Computed values

r²SCAN gives La₂ThTaO₆Cl₃ (space group No. 6) a Cl 3p electron count per atom (filled states) of 5.4 and a DOS-weighted average of E − E_VBM over occupied Cl 3p states of -1.69 eV.

r2SCAN+rVV10 predicts that ordered BaAg₂Sb₁.₅As₀.₅ (space group No. 115) has a Ba 5p electron count per atom (filled states) of 6.0, a centroid of the occupied Ba 5p PDOS (EF = 0) of -13.64 eV, an Ag 4d electron count per atom (filled states) of 9.8, a centroid of the occupied Ag 4d PDOS (EF = 0) of -4.89 eV, a Sb 5s electron count per atom (filled states) of 1.8 and a centroid of the occupied Sb 5s PDOS (EF = 0) of -9.32 eV.

r²SCAN predicts that WIr₂ (space group No. 63) has a W 5d electron count per atom (filled states) of 4.9, a centroid of the occupied W 5d PDOS (EF = 0) of -3.57 eV, an Ir 5d electron count per atom (filled states) of 7.8 and a centroid of the occupied Ir 5d PDOS (EF = 0) of -3.83 eV.

r2SCAN+rVV10 gives C₆H₇AuN₄ (space group No. 2) a H 1s electron count per atom (filled states) of 0.6 and a DOS-weighted average of E − E_VBM over occupied H 1s states of -6.21 eV.